| Formula | Symmetry | System | Method | Result |
|---|---|---|---|---|
| Pt5Ni | Amm2 | - | PBEsol+DMFT | highest long-lived on-site d-electron moment in the paramagnetic (PM) phase 0.472 μB; largest instantaneous d-shell magnetic moment 1.061 μB; effective mass enhancement 1.282 |
| LiNi2P2 | I4/mmm, tetragonal | (001) biaxial strain, ε∥ = +4.5%, ε⊥ = 0 | PBEsol+DMFT | highest long-lived on-site d-electron moment in the paramagnetic (PM) phase 0.073 μB; largest instantaneous d-shell magnetic moment 1.003 μB; effective mass enhancement 1.262 |
| LiSrCuF6 | P312 | +0.75% uniaxial strain along [1-100] | PBEsol+DMFT | highest long-lived on-site d-electron moment in the paramagnetic (PM) phase 1.791 μB; largest instantaneous d-shell magnetic moment 1.839 μB |
| MnCo5Ni2 | I4/mmm, tetragonal | lattice parameters set to MnCo5Pt2 values | PBEsol+DMFT | highest long-lived on-site d-electron moment in the paramagnetic (PM) phase 3.663 μB; largest instantaneous d-shell magnetic moment 3.794 μB |
| RhCu2Ga | P4/mmm | - | PBEsol+DMFT | highest long-lived on-site d-electron moment in the paramagnetic (PM) phase 0.036 μB; largest instantaneous d-shell magnetic moment 1.119 μB; effective mass enhancement 1.052 |
| MnPtBr6 | R-3 | - | PBEsol+DMFT | highest long-lived on-site d-electron moment in the paramagnetic (PM) phase 4.803 μB; largest instantaneous d-shell magnetic moment 4.824 μB |
| Mn2Co3Al | Cmmm, orthorhombic | +1.5% (100) biaxial strain | PBEsol+DMFT | highest long-lived on-site d-electron moment in the paramagnetic (PM) phase 3.281 μB; largest instantaneous d-shell magnetic moment 3.499 μB |
| TaWMo2P4 | Fmm2 | - | PBEsol+DMFT | highest long-lived on-site d-electron moment in the paramagnetic (PM) phase 0.082 μB; largest instantaneous d-shell magnetic moment 1.719 μB; effective mass enhancement 1.042 |
| YNiB2 | Amm2 | - | PBEsol+DMFT | highest long-lived on-site d-electron moment in the paramagnetic (PM) phase 0.070 μB; largest instantaneous d-shell magnetic moment 1.075 μB; effective mass enhancement 1.090 |
| TiIrPtFe | Pmmm, orthorhombic | - | PBEsol+DMFT | highest long-lived on-site d-electron moment in the paramagnetic (PM) phase 1.901 μB; largest instantaneous d-shell magnetic moment 2.409 μB; effective mass enhancement 3.668 |
| Rb2VF4 | I4/mmm | +0.5% biaxial strain in the (001) plane | PBEsol+DMFT | highest long-lived on-site d-electron moment in the paramagnetic (PM) phase 2.982 μB; largest instantaneous d-shell magnetic moment 3.012 μB |
| Ta2VCo | Immm, orthorhombic | - | PBEsol+DMFT | highest long-lived on-site d-electron moment in the paramagnetic (PM) phase 0.386 μB; largest instantaneous d-shell magnetic moment 1.803 μB; effective mass enhancement 1.428 |